Simulation summary

monoclinic HfO2 (P21/c, no. 14), vacancy–F defect pair (VO–FO), on the O site with 4 Hf neighbours at a mean 2.20 Å and the O site with 3 Hf neighbours at a mean 2.08 Å, net spin 0 μB at charge -1 and 1 μB at charge -2 | HISS (remark: a lower electronic state was found; the host also self-traps holes; such values missed their lab check) | emission FWHM at 0 K for hole capture in charge state -2 0.47 eV